Calculated properties

r²SCAN+U predicts that Co3NiO4 (Pmn21, orthorhombic) has a maximum local moment m_max of 2.47 Bohr magnetons, a magnetisation μ0M of 0.12 T and an energy by which FM order is favored over the best competing order of -40 meV per magnetic atom.

When MgSe (Fm-3m) is measured, the density is 4.21 g/cm³ (rock salt). When MgSe (zincblende, F-43m) is measured, the band gap is 4.0 eV. r²SCANh predicts that NaCl-type MgSe has a calculated minimum vertical gap between the valence and conduction bands of 3.99 eV, a volumetric mass density of 4.20 g/cm³ and an energy above the convex hull of competing phases of 11 meV per atom.

G0W0 from r²SCAN (with r²SCAN's spin-orbit coupling added) predicts that AuRbF4 (I4/mcm, tetragonal) has a calculated min. direct gap (G0W0, incl. SOC) of 6.97 eV and a calculated minimum direct gap minus fundamental gap from G0W0 with spin-orbit coupling of 0.00 eV.

r²SCAN+rVV10 with independent particles and HSE06's gap, at long wavelengths predicts that KLu2AuO4 (P-3m1) (gap: HSE06, wavelength: 589, thickness: 500) has an independent-particle refractive index in the long-wavelength limit of 2.12 and a long-wavelength birefringence in the independent-particle approximation of 0.136.